Simulation summary

baddeleyite-type HfO2, vacant O site (Va_O), O site with Hf coordination number 3 and average bond distance 2.08 Å, supercell moment 0 μB for charge +2, 1 μB for charge +1 by DD-r²SCAN (remark: such values missed their lab check) → relaxation energy in charge state +2, from the equilibrium geometry of charge state +1 1.30 eV, dimensionless Huang–Rhys coupling constant S for the defect relaxing in charge state +2 from its charge +1 geometry 44, 1D effective phonon energy ħΩ, charge +2, +2/+1 CCD 25 meV, relaxation energy in charge state +1, from the equilibrium geometry of charge state +2 1.30 eV, dimensionless Huang–Rhys coupling constant S for the defect relaxing in charge state +1 from its charge +2 geometry 42, 1D effective phonon energy ħΩ, charge +1, +2/+1 CCD 26 meV